First-principles data

B3LYP-D4/C-PCM with 12 explicit outer waters run on aqueous-phase [AsO(OH)3], singlet with a tetrahedral ligand arrangement finished: average As–O(oxo) bond length = 1.650 Å, mean As–OH bond distance = 1.732 Å, mean H-bond count with outer waters (solute as donor) = 3, mean count of accepted hydrogen bonds from outer-sphere water = 3.5